DFT results

We ran r2SCAN+rVV10 on acetic acid adsorbed on fluorinated bixbyite Y2O3(111), with 3.1 bridging F per nm² (not dissociated, surface concentration 0.52E14 cm-2) (remark: at best metastable, as a reacted form is lower in r2SCAN+rVV10) and found that its shortest O-Y bond length between adsorbate and surface is 2.39 Å, its smallest H-acceptor separation among adsorbate-donated O-H···F hydrogen bonds is 1.49 Å, its largest change in C-O bond length on adsorption is -0.051 Å, its largest change in O-H bond length on adsorption is 0.048 Å and its largest change in C-H bond length on adsorption is -0.004 Å.